[HISS+SOC] orthorhombic Cd₂Hg₃S₃Se₂ (No. 44): theoretical widest gap near the Fermi level = 1.033 eV, theoretical gap between filled and empty levels = 1.033 eV
[rev-vdW-DF2] rhombohedral LaBiAl₂O₆ (No. 146): theoretical widest gap near the Fermi level = 3.378 eV, theoretical gap between filled and empty levels = 3.378 eV
[rVV10] trigonal In₈Te₃Se₄S (No. 156), neutral selenium vacancy (VSe) (site 4 of 4), 48-atom cell: theoretical widest gap near the Fermi level = 0.209 eV, theoretical gap between filled and empty levels = 0.209 eV
[DFT (LDA)] Cd2GeSe4 (I-4), neutral Cd-on-Ge antisite, 35-atom cell (remark: doubtful: the moment doesn't fit the electron count, so bands are partly filled on this k-mesh): theoretical widest gap near the Fermi level = 0.731 eV, theoretical gap between filled and empty levels = 0.000 eV